First-principles data

Q: What does harmonic transition-state theory on r2SCAN+rVV10//rev-vdW-DF2 give for H2_ad → 2 H_ad on Ru(10-11) (remark: the same calculation in rev-vdW-DF2 missed its lab check on barriers; it probably has a faster way to split)?
A: The log10(k_f/s⁻¹) at 200 °C is 13.0, the log10(k_f/s⁻¹) at 300 °C is 13.1, the log10(k_f/s⁻¹) at 400 °C is 13.1, the log10 of the reverse rate constant in s⁻¹ at 300 °C, per site at unit coverages is 5.7 and the common logarithm of the reaction probability per molecule striking the surface from the gas at 300 °C is 0.0.

Q: What does harmonic transition-state theory on r2SCAN+rVV10//rev-vdW-DF2 give for the reaction Mo(Cp)* + H* → Mo* + CpH* on Mo(111) (remark: the same calculation in rev-vdW-DF2 missed its lab check on barriers; only an estimate, as no saddle converged)?
A: The log10 of the forward rate constant in site⁻¹ s⁻¹ at 200 °C and unit coverages is -11.2, the log10 of the forward rate constant in site⁻¹ s⁻¹ at 300 °C and unit coverages is -7.1, the log10 of the forward rate constant in site⁻¹ s⁻¹ at 400 °C and unit coverages is -4.2 and the log10 of the reverse rate constant in s⁻¹ at 300 °C, per site at unit coverages is 5.7.